Within r2SCAN+rVV10, a self-trapped hole (STH) in C₄H₁₂CaO₁₀ (P1̄, No. 2) is found to have a trapping energy of 0.92 eV, a level above valence band of 2.32 eV and a distortion energy of 1.40 eV. Hf on La's site next to N on O's site in hexagonal La2O3 (P-3m1) was studied in DFT-HSE06, where its transition level above valence band (+3/0) equals 2.11 eV and its transition level below conduction band (+3/0) equals 3.20 eV. Within r2SCAN with HSE06 band edges, a La vacancy in PdLaSbO₆ (P312, No. 149) (in equilibrium with the host's decomposition products) (remark: further charges may be stable) is found to have a formation energy with Fermi level in mid gap of 5.12 eV. Within r2SCAN with HSE06 band edges, interstitial Al in Rh2O3(II)-type Al₂O₃ (remark: further charges may be stable) is found to have an emission width at 300 K (hole capture at charge +2) of 0.95 eV. The (101) face of MnBaSb₂ (I4/mmm, No. 139) (Sb termination above Sb and Mn) was studied in r2SCAN+rVV10, where its work function equals 4.46 eV. An Ag vacancy in chalcopyrite InAgSe₂ (I4̄2d, No. 122) was studied in r2SCAN+rVV10 with HSE06 band edges, where its transition level above valence band (0/-1) equals 0.05 eV and its transition level below conduction band (0/-1) equals 0.88 eV. The (110) surface of Cu2InGaSe4 (I-4) (ending in CuInSe2 over Se, from the bulk band edges) was studied in DFT-HSE06, where its electron affinity equals 4.55 eV. Within r2SCAN+rVV10, the (010) face of Mn₃Cs₂Te₄ (Ibam, No. 72) (Mn termination above CsTe₂) is found to have an outer atoms move out from slab middle (Mn) of -2.85 Å. Interstitial Li in antifluorite Na2Se (Fm-3m) (in the growth that favours it most) was studied in r2SCAN+rVV10 with HSE06 band edges, where its formation energy with Fermi level in mid gap equals -0.21 eV. The (110) surface of CaCu3O4 (Pm-3n) (ending in half a plane of CuO2 over Cu) was studied in DFT-r2SCAN, where its tensile surface stress averaged over directions equals 0.7 N/m. The (010) face of Al₃Ca₂Si₄ (Cmc2₁, No. 36) (Al termination above 2 Si) was studied in DFT-r2SCAN, where its surface energy equals 0.81 J/m². A dilute B solute on Ge's site in MnCoGe (P3m1) was studied in DFT-r2SCAN (remark: with a chemical potential of 0.0 eV for the replaced atom), where its heat of solution from its element equals -0.32 eV. N on S's site in Ag2ZnSnS4 (I-42m) was studied in DFT-HSE06, where its transition level above valence band (0/-1) equals 0.69 eV and its transition level below conduction band (0/-1) equals 0.65 eV. Within DFT-r2SCAN, Hf as a dilute alloying solute in AuSr₂N (Cmcm, No. 63) (remark: it replaces Sr; with a chemical potential of -0.72 eV for the replaced atom) is found to have a heat of solution from its element of -4.90 eV. Within r2SCAN+rVV10, the (01-18) surface of NbS2 (R-3m) (ending in S (out of NbS2) over NbS (out of NbS2) and NbS2) is found to have a surface energy of 0.41 J/m². The (131) face of CaSr₅Se₆ (C2/m, No. 12) (CaSr5Se6 termination above CaSr5Se6, from the bulk band edges) was studied in r2SCAN+rVV10, where its electron affinity equals 2.24 eV. Within DFT-r2SCAN, the (100) surface of CuInSiS4 (I-4) (ending in half a plane of S over S) is found to have a surface energy of 0.47 J/m². The (011) face of Al₅ZnV₆ (Immm, No. 71) (Zn termination above V) was studied in DFT-r2SCAN, where its work function equals 4.15 eV. The (001) face of Al₅CoMn₄ (P4/mmm, No. 123) (Mn termination above Al, Mn, Al, Mn, Al and Co) was studied in DFT-r2SCAN, where its work function equals 3.81 eV. The (001) face of K₂CdCr₂O₈·2H₂O (P1̄, No. 2) (H termination above 2 O) was studied in DFT-r2SCAN, where its tensile surface stress averaged over directions equals 0.3 N/m. The (101) surface of AgCd2GaSe4 (I-42m) (ending in half a plane of Ag over Se, from the bulk band edges) was studied in DFT-HSE06, where its ionization potential equals 6.05 eV. Within r2SCAN+rVV10, the (010) face of C₈H₉CoNO₆ (P1̄, No. 2) (N termination above H, from the bulk band edges) is found to have an electron affinity of 3.72 eV. The (001) face of Al₂MgBa₂As₄ (C2/m, No. 12) (Ba termination above As, from the bulk band edges) was studied in DFT-HSE06 (remark: The ionisation energy lies outside the usual range, so it may be wrong), where its ionization potential equals 1.56 eV. Within r2SCAN+rVV10 with HSE06 band edges, H at an interstitial site in ordered Cd₀.₅Zn₀.₅Se (P4̄m2, No. 115) (under the most favorable growth conditions for the defect) is found to have a formation energy with Fermi level in mid gap of 1.70 eV.